Formula & Symmetry & Method & Elastic tensor component C$_{44}$ [GPa] & ν (Hill average) & Longitudinal wave speed c$_{L}$ in a polycrystal [km/s] & Transverse elastic wave velocity in the polycrystal [km/s] & Debye temperature derived from elastic moduli [K] \\
\hline
GaCu2Ag & P4/mmm & PET-OMat-S (machine-learned potential) & 64.88 & 0.384 & 4.031 & 1.749 & 242.7 \\
Ba2CaRuS6 & I4/m & MACE-MPA-0 (machine-learned potential) & 16.75 & 0.337 & 4.560 & 2.262 & 259.5 \\